Computed values

monoclinic lanthanum yttrium indium telluride (LaY2In3Te6) [C2/m, monoclinic], Bi substituting for Te (Bi_Te) (site 2 of 2), 1 of 18 replaced by HSE → computed width of the largest electronic gap close to E_F 0.293 eV, computed E_LUMO − E_HOMO 0.000 eV
cubic intermetallic WRh7 [Fm-3m, cubic], neutral Rh vacancy (V_Rh) (next to 12 Rh), in the rhodium-rich limit, using a cell of 32 atoms by GGA-PBEsol (remark: doubtful) → defect formation enthalpy ΔH_f 2.10 eV
hexagonal intermetallic Mg2Ga(0001) surface [P63/mmc, hexagonal], 21.6 Å thick by GGA-PBEsol → DOS within ~0.2 eV of E_F 0.379 states/eV per atom
tetragonal BaCa2PSb [P4mm, tetragonal] by HSE → a-axis lattice constant 5.230 Å, unit-cell parameter c 7.003 Å, density 3.209 g/cm3, mean nearest-neighbour distance 2.923 Å, average distance between each Ba atom and its closest neighbour 3.066 Å
tetragonal intermetallic Ta8Rh(1 1 0) surface [I4/mmm, tetragonal], 13.6 Å thick by r2SCAN+SOC (remark: doubtful: it includes the strain energy of another functional's geometry) → E_surf 2.86 J/m²
hexagonal intermetallic MgCu3Zn2 [P63/mmc, hexagonal] by GGA-PBEsol → bulk modulus 102 GPa
rhombohedral intermetallic Ba2CuZn(11-20) surface [R3m, rhombohedral], 8.9 Å thick by MVS → computed E_g 0.00 eV
HfSnO4 [I-4m2], neutral Hf vacancy, 30-atom cell, from the pure elements by BEEF-vdW → defect formation enthalpy ΔH_f 17.37 eV
tetragonal CdZn4Se4Te(1 0 0) surface [I-4m2, tetragonal], 4.1 Å thick by PET-OMAD-S (machine-learned potential) → E_surf 0.30 J/m²
MgPd2In [P4/mmm] by PET-OMAD-S (machine-learned potential) → Hill-averaged shear modulus G_H 30.43 GPa, VRH Young's modulus 83.89 GPa, ν_H 0.378, v_L (polycrystal) 4.167 km s⁻¹, polycrystalline shear wave velocity 1.843 km s⁻¹, Debye temperature (elastic) 244.2 K
triclinic magnesium mercury sulfide (MgHgS2) [P1, triclinic], Cd substituting for Mg (Cd_Mg) (site 1 of 2), 1 of 8 replaced by PET-OMAD-S (machine-learned potential) → substitutional energy 1.58 eV
triclinic Zn3CdGa2N2O4 [P1, triclinic] by SevenNet-l3i5 (machine-learned potential) → Hill-averaged shear modulus G_H 49.04 GPa, VRH Young's modulus 130.9 GPa, frequency of the highest optical mode at Γ in the computed cell 669.6 cm^-1, mixing energy relative to Zn2GaNO2 and Cd2GaNO2 in the Cmc21 structure 6.228 meV/atom, ν_H 0.335, v_L (polycrystal) 5.835 km s⁻¹